Simulation summary

LuSb2O4Cl [P4/mmm] by SevenNet-l3i5 (machine-learned potential) -> elastic stiffness constant C<sub>44</sub> 20.00 GPa, ν (Hill average) 0.294, polycrystalline longitudinal sound velocity 4.424 km/s, v<sub>t</sub> (polycrystal) 2.392 km/s, Θ<sub>D</sub> (elastic) 317.9 K
FeCo<sub>5</sub>Mg<sub>2</sub> [#139] by MACE-MPA-0 (machine-learned potential) -> elastic stiffness constant C<sub>44</sub> 101.3 GPa, ν (Hill average) 0.309, polycrystalline longitudinal sound velocity 5.562 km/s, v<sub>t</sub> (polycrystal) 2.926 km/s, Θ<sub>D</sub> (elastic) 418.2 K
InGa<sub>4</sub>AlP<sub>6</sub> [#25] by GFN1-xTB (tight binding) -> Voigt–Reuss–Hill shear modulus 36.67 GPa, VRH Young's modulus 93.95 GPa, ν (Hill average) 0.281, Vickers hardness H<sub>V</sub> from an empirical formula 5.537 GPa, polycrystalline longitudinal sound velocity 5.706 km/s, v<sub>t</sub> (polycrystal) 3.148 km/s
CsY2H7 [Cmmm] by r²SCAN (remark: doubtful) -> m<sub>h</sub>* (harmonic average over directions) 1.286 m_e
Ru3Zn2Sn [P-3m1] by GGA-PBEsol -> electronic DOS in a window of about ±0.2 eV centered on the Fermi energy 1.268 states/eV per atom
Hf<sub>4</sub>Zr<sub>2</sub>InBi<sub>2</sub> [#38] by r²SCAN -> V/N 23.1 Å³/atom
TaNi<sub>5</sub> [#216] by GGA-PBEsol -> electronic DOS in a window of about ±0.2 eV centered on the Fermi energy 0.741 states/eV per atom
Ni<sub>2</sub>AgSn [#40], under 2 GPa pressure by HSE -> computed E<sub>gap</sub> 0.00 eV
In3GaAs2Sb2 [Fmm2] by GGA-PBEsol -> d<sub>max</sub> from In to its first coordination shell 2.784 Å
In<sub>5</sub>Ga<sub>2</sub>P<sub>5</sub>As<sub>2</sub> [#44] by r²SCAN -> electron effective mass m* 0.07 m_e
WMo<sub>2</sub>NbO<sub>8</sub> [#10] by LDA (remark: doubtful: it includes the strain energy of another functional's geometry) -> E<sub>form</sub> -2.48 eV atom⁻¹
W<sub>3</sub>Cr<sub>3</sub>C<sub>2</sub>N<sub>4</sub> [#156] by GGA-PBEsol -> electronic DOS in a window of about ±0.4 eV centered on the Fermi energy 0.685 states/eV per atom, spin polarisation in the vicinity of the Fermi level 31.65 %, largest local spin magnetic moment μ<sub>spin</sub> 2.435 μ_B
TiRhCoTl [#119] by GGA-PBEsol -> electronic DOS in a window of about ±0.4 eV centered on the Fermi energy 0.651 states/eV per atom, largest local spin magnetic moment μ<sub>spin</sub> 1.111 μ_B
Fe<sub>4</sub>PtAl<sub>5</sub> [#123] by WC -> magnetic moment per atom 0.19 μB/atom
ordered AlAs<sub>0.75</sub>Sb<sub>0.25</sub> [#115] by HSE -> computed E<sub>gap</sub> 1.67 eV
Cs2TaI6 [P-3m1] by PBEsol+SOC -> electronic DOS in a window of about ±0.2 eV centered on the Fermi energy 0.878 states/eV per atom